Computed values

compound; case; theory; remark; principal ⁹¹Zr hyperfine value (smallest in size) [MHz]; principal ⁹¹Zr hyperfine value (middle in size) [MHz]; principal ⁹¹Zr hyperfine value (largest in size) [MHz]
w-aluminum nitride; complex of a zirconium substitutional on aluminum and a nitrogen vacancy, charge +1, spin 1/2, about Cs symmetry, nucleus: Zr with 4 N at 2.04 to 2.79 Å, part of the defect and with the most spin; HSE06; "hardly checked against measurements for such a metal; much of the isotropic part may be the PAW potential's error; the isotropic part is numerically unsure by about 3 MHz; the orbital term is left out, and may be large; the isotropic part lacks core polarization"; -4.06; 25.3; 61.7